compound & space group & system & theory & remark & surface energy σ [J/m^2] \\
\hline
orthorhombic AlTi3Zn & Cmcm, no. 63 & (1 1 0) facet, d_slab = 7.6 Å & PET-OMat-S (machine-learned potential) & - & 1.8 \\
tetragonal Sc4Zr5 & I4/mmm, no. 139 & (1 1 0) facet, d_slab = 20.2 Å & DFT-PBEsol & - & 1.2 \\
cubic HfIrSn & F-43m, no. 216 & (1 1 0) facet, d_slab = 4.5 Å & DFT-r2SCAN & - & 1.7 \\
tetragonal EuFSbZn & P4/nmm, no. 129 & (1 0 0) facet, d_slab = 8.5 Å & DFT-PBEsol & - & 0.6 \\
tetragonal FeMn4Ni4Pt & P4/m, no. 83 & (1 1 0) facet, d_slab = 4.7 Å & PET-OMat-S (machine-learned potential) & - & 2.0 \\
Hf5NbIn2 & I4/mmm & (100) surface, 6.5 Å film & DFT-PBEsol & - & 1.7 \\
tetragonal Hf4In5Mg & P4/mmm, no. 123 & (1 0 1) facet, d_slab = 9.2 Å & DFT-r2SCAN & - & 1.4 \\
Pt8Pd & I4/mmm & (110) surface, 11.7 Å film & r2SCAN+SOC & doubtful: it includes the strain energy of another functional's geometry & 2.1 \\
monoclinic Hf2N6ScZr3 & C2/m, no. 12 & (0 1 0) facet, d_slab = 4.8 Å & SOGGA & doubtful: it includes the strain energy of another functional's geometry & 3.4 \\
MgLaIrSi2 & I-4m2 & (100) surface, 6.2 Å film & optB86b-vdW & doubtful: it includes the strain energy of another functional's geometry & 1.7 \\
monoclinic In3S2Se2 & C2/m, no. 12 & (0 1 0) facet, d_slab = 9.6 Å & r2SCAN+D3(BJ)-ATM & - & 0.5 \\
orthorhombic MgS2SeZn2 & Imm2, no. 44 & (1 0 0) facet, d_slab = 11.7 Å & DFT-r2SCAN & - & 0.5 \\
trigonal AlSi2Y & P-3m1, no. 164 & (10-11) facet, d_slab = 10.1 Å & r2SCAN+SOC & doubtful: it includes the strain energy of another functional's geometry & 1.4 \\
rhombohedral CdPb3S5Sn & R3m, no. 160 & (11-20) facet, d_slab = 4.1 Å & MACE-MPA-0 (machine-learned potential) & - & 0.1 \\
Si4C3Sn & R3m & (11-20) surface, 5.0 Å film & DFT-r2SCAN & - & 1.5 \\
tetragonal La4SrTe5 & I4/mmm, no. 139 & (1 0 0) facet, d_slab = 9.1 Å & AM05 & doubtful: it includes the strain energy of another functional's geometry & 0.7 \\
Fe3Ni & R-3m & (0001) surface, 5.7 Å film & HISS & doubtful: it includes the strain energy of another functional's geometry & 1.9 \\
orthorhombic B2FeMn & Amm2, no. 38 & (0 1 0) facet, d_slab = 7.2 Å & HISS & doubtful: it includes the strain energy of another functional's geometry & 2.8 \\
tetragonal AgAuH6Rb2 & I4/mmm, no. 139 & (1 0 0) facet, d_slab = 8.7 Å & DFT-PBEsol & - & 0.2 \\
orthorhombic NbO4Ti & Pmma, no. 51 & (1 0 0) facet, d_slab = 3.9 Å & DFT-PBEsol & - & 0.4 \\
rutile chromium(IV) oxide & - & (1 0 0) facet, d_slab = 11.0 Å & PET-OMat-S (machine-learned potential) & - & 1.2 \\
orthorhombic MoTi & Pmmn, no. 59 & (0 1 0) facet, d_slab = 4.7 Å & PET-OMAD-S (machine-learned potential) & - & 2.7 \\
trigonal Be2MgP2 & P-3m1, no. 164 & (10-11) facet, d_slab = 14.0 Å & HSEsol & doubtful: it includes the strain energy of another functional's geometry & 0.7 \\
Fe2CoNi & Pmmm & (110) surface, 8.1 Å film & MACE-MPA-0 (machine-learned potential) & - & 2.1 \\